PET-OMAD-S (machine-learned potential) run on SrMg2Sn2 (I4/mmm) finished: average volume per atom = 27 A^3/atom
r²SCAN+D3(BJ) run on calcium scandium oxide (Ca₃Sc₂O₆) (I4/mmm, tetragonal) finished: harmonic average of the effective mass of holes over crystal directions = 1.234 m_e